DFT results

DFT-PBEsol gives half-Heusler TiNiGe [F$\bar{4}$3m] a shear modulus G of 91 GPa and an E of 230 GPa.
r2SCAN+rVV10 predicts that HfV2MoO10 [Pc] has a B$_{0}$ of 42 GPa.